When a Zn atom (bonded to 4 O; 3.66 Å from the defect) at interstitial H (charge +1; as a hydroxyl; nearest metals In at 2.6 Å, In at 2.6 Å, In at 2.8 Å, Ga at 3.3 Å and In at 3.3 Å) in amorphous form of InGaZnO4 is calculated with r2SCAN (remark: not checked against measurements; a learned potential made the glass; without the cell's charged background, about 0.2 eV higher per unit of positive charge; with the core hole its sign may differ), the Zn 1s XPS binding energy shift (initial-state approximation) referenced to the mean of all Zn sites in the defect-free film is 0.06 eV and the initial-state contribution to the Zn 1s binding energy shift, referenced to the same atom with no defect present is 0.03 eV.